BEEF-vdW on rev-vdW-DF2 geometries run on bare m-HfO2(001) surface, ordered monolayer of the sulfonic acid C18H38O3S (R-SO3H → RSO3* + H*, R = octadecyl, H* on a surface anion) (remark: this kind of calculation missed its lab check; at one density or more, includes a rearrangement of the surface) finished: more stable of the coverages 2.53 and 3.79 by energy per molecule = 2.53 molecules/nm²
hybrid DFT (HSE06) run on wurtzite AlN with Zn on 8.33% of the cation sites and O on 8.33% of the anion sites, stress-free, Al44Zn4N44O4 SQS supercell, one configuration, monodomain (remark: not checked against measurements) finished: piezoelectric stress constant e33 = 1.47 C/m2, piezoelectric stress constant e31 = -0.55 C/m2, piezoelectric stress constant e15 = -0.32 C/m2, e31,f = -0.99 C/m2
DFT (r2SCAN) run on amorphous 10:1:1 indium-gallium-zinc oxide, O atom (bonded to 3 In and 1 Zn; 2.90 Å from the defect) at interstitial H (charge +1; as a hydroxyl; nearest metals Zn at 2.2 Å, In at 2.6 Å, In at 2.7 Å, In at 2.8 Å and In at 2.9 Å) (remark: such values missed their lab check; a learned potential made the glass; the sign means little, as η is near 1) finished: ¹⁷O C_Q = -0.86 MHz, asymmetry parameter η of the electric field gradient tensor = 0.93
DFT (PBEsol) run on Ti-site co-substituted CaTiO3 perovskite (1 Sc + 1 Nb, 8-f.u. cell), lowest-energy configuration found, zero stress, space group P1, pseudocubic axes with a ≤ b ≤ c (remark: the same calculation in PBEsol on the r2SCAN+rVV10 structure missed its lab check) finished: high-frequency dielectric constant along a = 5.84, bb component of the electronic dielectric tensor = 5.85, high-frequency dielectric constant along c = 5.77
harmonic transition-state theory on rev-vdW-DF2 run on TiI4* → TiI3* + I* on Si-terminated C54-TiSi2(111) with 10.3 Cl/nm² preadsorbed, 1.36 nm² of surface per periodic cell (remark: this method missed its lab check on clean surfaces' barriers; the layer has a lower arrangement that the search missed; the surface itself rearranges; counts from the reactant's rearranged layer; the top may be too high, as its layer is in a higher form than the reactant's; may include a further rebuilding of the surface; may be too fast, as any rise to the separated fragments isn't counted) finished: log10(reaction probability per collision from the gas) at 300 °C, site blocking by the layer ignored = -13.0
B2GP-PLYP-D3(BJ)//ωB97X-D3(BJ) run on electron-induced dipolar dissociation of gaseous ReF3 into F⁻ and ReF2⁺ (remark: not checked against measurements) finished: thermochemical reaction threshold ΔE(0 K) = 10.48 eV
ωB97X-D3(BJ) run on gaseous BiCl, name: bismuth monochloride finished: R_Bi–Cl = 2.420 Å
RPBE ΔSCF on r2SCAN+rVV10 geometries run on O(2×2)/Ru(0001) surface with hcp-site O at 1/4 ML coverage, C atom (in C7H9; bonded to H and 2 C, and to Ru of the surface; C-C 1.43 to 1.45 Å, C-surface Ru 2.23 Å; one of 3 alike) of the adsorbed product of the step Ru(EtCp)2 → Ru(EtCp)* + EtCp*, adsorbate coverage of 0.99 per nm² (remark: not checked against measurements; the product may have lower forms) finished: C 1s binding energy shift relative to C bonded to H, 2 C and Ru in gas-phase Ru(EtCp)2 (1.43, 1.43 and 2.18 Å from its heavy neighbors), with the adsorbate-free surface's work function added = -0.56 eV